Simulation summary

rhombohedral CdBaO2 (R-3m, #166) / G0W0 with spin-orbit coupling / calculated band-gap energy: 3.89 eV
rhombohedral GeSbTe3 (R-3, #148) / r2SCAN+D4 / m*_DOS,e: 0.13 m₀ / minimum CB to CB+1 separation ΔE_min around the CBM: 0.82 eV / effective electron mass mn* in the direction of lowest mass: 0.10 m₀ / maximum directional electron effective mass: 0.27 m₀ / energy separation to the next conduction band at the CBM: 0.92 eV / m*_DOS,h: 2.01 m₀
antiperovskite InNd3N (Pm-3m, #221) / r2SCAN+rVV10 / D_calc: 7.41 g/cm^3 / signed distance to the hull of all other phases (positive above): -112 meV/atom / electronic density of states at the Fermi level N(EF): 0.36 per eV per atom
rhombohedral SnCaP2Se6 (R3, #146) / DFT-HSE06 / calculated smallest direct gap: 2.39 eV
tetragonal GaLiKCsF6 (P4/nmm, #129) / DFT-HSE06 / calculated band-gap energy: 8.57 eV
TlBiO2 (C2/c) / G0W0@r2SCAN (with r2SCAN's spin-orbit coupling added) / calculated minimum direct band gap (G0W0+SOC): 3.03 eV / smallest vertical gap minus band gap by single-shot GW including spin-orbit effects: 0.91 eV
tetragonal Sn2InBa (P4/mmm, #123) / DFT-r2SCAN / width of the hyperbolic energy window: 0.00 eV / chroma √(a*² + b*²): 2 / lightness in CIE L*a*b* colour space: 89 / a*: 1 / b* value: -1 / lowest principal plasma energy: 6.25 eV
orthorhombic Ag3SbSe4 (Pmn21, #31) / r2SCAN+rVV10 / D_calc: 6.06 g/cm^3 / signed distance to the hull of all other phases (positive above): 46 meV/atom / cohesive energy per atom: 3.01 eV per atom